Computed values

At the r2SCAN level, CaPO3F (P21/m) (remark: without LO-TO splitting) shows a top zone-centre optical mode of 1194 cm^-1.
According to r²SCAN+rVV10, NH4Na2I3 (I-42m) (remark: without LO-TO splitting) has a top zone-centre optical mode of 3390 cm^-1.
At the r²SCAN+rVV10 level, GaTeCl (Cmc21) (remark: without LO-TO splitting) shows a top zone-centre optical mode of 362 cm^-1.
According to r2SCAN, LuTaO4 (P21) (remark: without LO-TO splitting) has a top zone-centre optical mode of 800 cm^-1.